{"compound": "diffusion of the interstitial F along the coincidence interface of Si-terminated NiSi2(111) with Ti-terminated TiN(111)", "system": "7:12 supercell match, relative rotation 10.9°, with the strain (-2.8% and -2.8%) applied to TiN", "method": "RPBE", "remark": "the same calculation in r2SCAN missed its lab check; an idealized interface", "migration energy along [-101] [eV]": 1.64, "migration energy along [1-21] [eV]": 1.64, "excess migration barrier over bulk for the easiest direction [eV]": 0.74, "migration barrier in the easiest direction minus the bulk's, plus the segregation energy [eV]": -1.52}